Computed values

| formula | symmetry | system | method | remark | result |
|---|---|---|---|---|---|
| tetragonal NiCu₂In | P4/mmm, #123 | - | r2SCAN meta-GGA | - | near-Fermi-level density of states (DOS, window half-width ≈ 0.4 eV) 0.433 states/eV per atom |
| orthorhombic Nb₁₄WPt | Cmmm, #65 | Cᵢ[0], 32-atom simulation cell, with respect to the elemental phases | optB88-vdW | doubtful: it includes the strain energy of another functional's geometry | defect formation enthalpy ΔH_f -0.33 eV |
| tetragonal ZrCuAl₂ | P4/mmm, #123 | - | SG4 | - | near-Fermi-level density of states (DOS, window half-width ≈ 0.4 eV) 0.408 states/eV per atom |
| rhombohedral CaTlSCl | R3m, #160 | - | r2SCAN+rVV10 | - | hole eff. mass (directional harmonic avg.) 0.706 m_e; isotropic shear modulus μ (Hill approximation) 14.06 GPa; Hill-averaged Young's modulus 36.07 GPa; c11 55.31 GPa; c12 20.03 GPa |